First-principles data

According to DFT-r2SCAN, Sn2SiGe3N8 [Pm, monoclinic] has a formation energy of -0.1 eV per atom.
At the DFT-PBEsol level, Cs2Pb2Cl3Br3 [Pmmm, orthorhombic] shows a formation energy of -1.5 eV per atom.
At the DFT-PBEsol level, Ga4AlP5 [I-4m2] shows a formation energy of -0.4 eV per atom.
At the rev-vdW-DF2 level, a sheet of SiH [P-3m1] (1 layer) shows a formation energy of 0.1 eV per atom.
According to DFT-PBE, YScN2 [Pmmn, orthorhombic] has a formation energy of -1.8 eV per atom.
At the DFT-PBEsol level, Ge2SnSi5 [R3m] shows a formation energy of 0.1 eV per atom.
According to PBE+D2, Zr2FeB2 [P4/mbm, tetragonal] (remark: doubtful: it includes the strain energy of another functional's geometry) has a formation energy of -0.6 eV per atom.
According to DFT-PBEsol, Ba3SnRu2O9 [P-3m1, trigonal] has a formation energy of -2.0 eV per atom.
According to DFT (LDA), K2Ga3 [I4/mmm, tetragonal] has a formation energy of -0.2 eV per atom.
At the optB88-vdW level, In3ScO6 [R3, rhombohedral] shows a formation energy of -2.3 eV per atom.
At the DFT-r2SCAN level, Li3In [Fm-3m, cubic] (remark: doubtful: it includes the strain energy of another functional's geometry) shows a formation energy of -0.3 eV per atom.
At the MACE-MPA-0+D3(BJ) (machine-learned potential) level, SeO3 [Pnma] shows a formation energy of -0.3 eV per atom. Measurements on SeO3 (P-421c) find a formation enthalpy of -166.9 kJ/mol (298 K).
According to PET-OMat-S (machine-learned potential), InGaNSb [R3m, rhombohedral] has a formation energy of 0.1 eV per atom.
At the MACE-MPA-0 (machine-learned potential) level, LiMg2Sn [Cm] shows a formation energy of -0.1 eV per atom.
At the SevenNet-l3i5 (machine-learned potential) level, MnP-type CrP [Pnma] shows a formation energy of -0.6 eV per atom. Experiment gives it a formation enthalpy of -106.7 kJ/mol (298 K).
According to DFT-r2SCAN, AlBP2 [C2/m] has a formation energy of -0.3 eV per atom.